First-principles data

Q: What does HSE03 give for NbTi2Mo2S10 (space group Cm)?
A: The mean density of states in a window of roughly ±0.4 eV centred on EF is 0.348 states/eV per atom.

Task: estimate the r²SCAN result for Ni on the Zn site in Ga3 Hf1 Zn3 (space group R-3m) (with 16.7% nickel).
Answer: mean density of states in a window of roughly ±0.4 eV centred on EF 0.429 states/eV per atom

Task: estimate the HISS result for Sn on the Hf site in Hf3 N1 (space group P6322) (1 in every 18 substituted).
Answer: mean density of states in a window of roughly ±0.4 eV centred on EF 0.284 states/eV per atom

Task: estimate the vdW-DF3-opt2 result for Ir3 Rh5 Sn4 (space group Pm).
Answer: mean density of states in a window of roughly ±0.4 eV centred on EF 0.683 states/eV per atom

Q: What does LDA give for Ir1 Mg1 Ru1 Sn1 (space group F-43m)?
A: The mean density of states in a window of roughly ±0.4 eV centred on EF is 0.505 states/eV per atom.

Q: What does WC give for epsilon-FeSi-type NiSi?
A: The mean density of states in a window of roughly ±0.4 eV centred on EF is 0.352 states/eV per atom.

Q: What does HISS give for Al1 Ca6 Mg5 (space group C2/m)?
A: The mean density of states in a window of roughly ±0.4 eV centred on EF is 0.547 states/eV per atom.

Q: What does PBEsol give for a neutral Rh vacancy in Rh2CuAl8 (space group C2/m) (33-atom cell)?
A: The mean density of states in a window of roughly ±0.4 eV centred on EF is 0.318 states/eV per atom.